At the r2SCAN level, RbCmO2 (R-3m) shows an O NQCC (absolute value) of 0.064 MHz and a frequency of the uppermost O NQR line of 0.019 MHz. At the r2SCAN level, LaCuSiN (P4/nmm, No. 129) shows a N NQCC (absolute value) of 0.039 MHz and a frequency of the uppermost N NQR line of 0.029 MHz. At the r2SCAN level, CaNiCu2Ga4 (R-3m, No. 166) shows a Ni NQCC (absolute value) of 3.60 MHz, a frequency of the uppermost Ni NQR line of 1.80 MHz, an electric field gradient (EFG) V_zz at copper nuclei of 0.23 ×10²¹ V/m², an EFG asymmetry (Cu) of 0.00, a Cu NQCC (absolute value) of 1.22 MHz and a frequency of the uppermost Cu NQR line of 0.611 MHz. At the r2SCAN+rVV10 level, C16H15ClN2O2S (P-1, No. 2) shows a Cl NQCC (absolute value) of 69.5 MHz and a frequency of the uppermost Cl NQR line of 34.8 MHz. According to r2SCAN+rVV10, Pb2ScAlSe5 (Cmc2_1, No. 36) has an Al NQCC (absolute value) of 4.19 MHz and a frequency of the uppermost Al NQR line of 1.23 MHz. At the r2SCAN level, Ti2Ni2Cu2InGa (P-4m2, No. 115) shows a Cu NQCC (absolute value) of 4.61 MHz, a frequency of the uppermost Cu NQR line of 2.51 MHz, an electric field gradient (EFG) V_zz at indium nuclei of 0.05 ×10²¹ V/m², an EFG asymmetry (In) of 0.00, an In NQCC (absolute value) of 0.973 MHz and a frequency of the uppermost In NQR line of 0.162 MHz. At the r2SCAN+U level, BiMnO4 (I4_1md, No. 109) shows a Bi NQCC (absolute value) of 200 MHz and a frequency of the uppermost Bi NQR line of 33.4 MHz. At the r2SCAN level, Ca2Pt6BP (Pmmn, No. 59) shows a B NQCC (absolute value) of 0.491 MHz, a frequency of the uppermost B NQR line of 0.252 MHz, an electric field gradient (EFG) V_zz at phosphorus nuclei of 3.40 ×10²¹ V/m² and an EFG asymmetry (P) of 0.05. According to r2SCAN, SrCaLa2Ru (P4/mmm, No. 123) has a Ca NQCC (absolute value) of 5.51 MHz, a frequency of the uppermost Ca NQR line of 1.18 MHz, an electric field gradient (EFG) V_zz at lanthanum nuclei of 8.93 ×10²¹ V/m², an EFG asymmetry (La) of 0.59, a La NQCC (absolute value) of 44.5 MHz and a frequency of the uppermost La NQR line of 9.17 MHz. At the r2SCAN+rVV10 level, KScGeBr6 (P-31c, No. 163) shows a Sc NQCC (absolute value) of 0.987 MHz, a frequency of the uppermost Sc NQR line of 0.211 MHz, an electric field gradient (EFG) V_zz at germanium nuclei of -0.082 ×10²¹ V/m², an EFG asymmetry (Ge) of 0.00, a Ge NQCC (absolute value) of 0.389 MHz and a frequency of the uppermost Ge NQR line of 0.065 MHz. According to r2SCAN, Hf2ZrPd3 (Cmmm, No. 65) has a Zr NQCC (absolute value) of 6.14 MHz and a frequency of the uppermost Zr NQR line of 1.80 MHz. According to r2SCAN, La2ZnAl7 (P-4m2, No. 115) has a Zn NQCC (absolute value) of 10.3 MHz and a frequency of the uppermost Zn NQR line of 3.08 MHz. According to r2SCAN+U, NaGdCoWO6 (P2_1, No. 4) has a Gd NQCC (absolute value) of 348 MHz, a frequency of the uppermost Gd NQR line of 176 MHz, an electric field gradient (EFG) V_zz at cobalt nuclei of 9.89 ×10²¹ V/m², an EFG asymmetry (Co) of 0.19, a Co NQCC (absolute value) of 100 MHz and a frequency of the uppermost Co NQR line of 21.4 MHz. At the r2SCAN level, Ca2NiZn (Amm2, No. 38) shows a Zn NQCC (absolute value) of 15.5 MHz and a frequency of the uppermost Zn NQR line of 4.31 MHz. At the r2SCAN level, NiPdSb (P4/nmm, No. 129) shows a Pd NQCC (absolute value) of 32.1 MHz, a frequency of the uppermost Pd NQR line of 9.62 MHz, an electric field gradient (EFG) V_zz at antimony nuclei of -4.84 ×10²¹ V/m², an EFG asymmetry (Sb) of 0.00, a Sb NQCC (absolute value) of 63.5 MHz and a frequency of the uppermost Sb NQR line of 19.1 MHz. At the r2SCAN level, Pt4InB (C2/c, No. 15) shows a B NQCC (absolute value) of 0.465 MHz and a frequency of the uppermost B NQR line of 0.237 MHz.